Simulation summary

adsorbed Hf(NH2)I3 on Hf/N-terminated HfN(100) was studied in rev-vdW-DF2, where its N–H bond length in the adsorbate equals 1.03 Å.